Calculations on the point defect V_Ge× (next to 2 S and 3 Se) in a sheet of Ge₄SSe₃ (32 atoms per supercell) with PBEsol yield a workfunction of 4.81 eV.
With PBE+D3(BJ), we obtain for a 2D sheet of TiSSe (P6₃mc, #186) (5-layer slab) (remark: doubtful) a workfunction of 5.38 eV.
Calculations on the point defect V_P× in a sheet of AsPTe₃ (30 atoms per supercell) with revPBE+D3(BJ) yield a workfunction of 4.67 eV.
With r²SCAN, we obtain for the (0 1 0) surface of MgCd₃S₄ (magnesium cadmium sulfide) (P2₁/m, #11) (5.7 Å thick film) a workfunction of 4.90 eV.